| compound | symmetry | system | functional | result |
|---|---|---|---|---|
| Cd4HgS5 | Imm2 | - | WC | lowest ω$_{opt}$(Γ) (< 0 if imaginary) 20.74 cm-1 |
| K$_{2}$SCl$_{6}$ | Fm$\bar{3}$m | Cl-site Se (SeCl), 1 in 24 | DFT-r2SCAN | cell spin magnetic moment 1 μB; maximum local spin moment 0.471 μB |
| Ba-Zn-Al compound Ba$_{2}$ZnAl$_{7}$ | P$\bar{4}$m2 | - | SCAN+rVV10 | DOS near E$_{F}$ (about ±0.4 eV) 0.288 states/eV per atom |
| LaCsSTe | R3m | (11$\bar{2}$0) facet, 11.2 Å film | DFT-HSE06 | average nearest-neighbor distance ⟨d$_{NN}$⟩ 3.052 Å; extent of the slab's atomic coordinates along the surface normal 10.04 Å; smallest interatomic separation 2.737 Å |
| W-Pd-Pt compound W$_{2}$PdPt$_{5}$ | C222 | - | DFT-r2SCAN | DOS near E$_{F}$ (about ±0.4 eV) 0.611 states/eV per atom; WPd$_{3}$–WPt$_{3}$ mixing energy (I4/mmm endmembers as reference) -14.05 meV atom⁻¹ |
| manganese rhodium phosphide (MnRhP) | Pnma | (0 0 1) facet, 14.0 Å film | DFT-PBEsol | net magnetic moment μ 1.05 Bohr magnetons per atom |
| Ti5Ga3 | I4/mcm | (101) surface, 8.9 Å film | DFT-r2SCAN | average nearest-neighbor distance ⟨d$_{NN}$⟩ 2.629 Å; extent of the slab's atomic coordinates along the surface normal 7.563 Å; smallest interatomic separation 2.521 Å |
| AlIn$_{4}$N$_{2}$As$_{3}$ | R3m | - | HSE12 | calculated bandgap 0.00 eV |